DFT results

| crystal | system | functional | remark | internuclear distance r between the attacked silicon and the leaving oxygen [Å] | r(Si_attacked–S_molecule) [Å] | separation between the incoming molecule's S and the transferred H [Å] | O(leaving)–H(transferred) distance [Å] |
|---|---|---|---|---|---|---|---|
| glassy HfSiO₄ | reaction Si-O + H2S → Si-SH + H-O of one molecule with one Si-O bond, single Si–O bond (1.63 Å) selected for a low-lying transition state, with the Si under attack coordinated by 4 O and the leaving O coordinated by 1 Si + 1 Hf, angle to the bond 121°, reactant complex (molecule adjacent, unreacted) | r2SCAN+rVV10 | a learned potential made the glass; other bonds change too | 1.63 | 3.58 | 1.35 | 2.62 |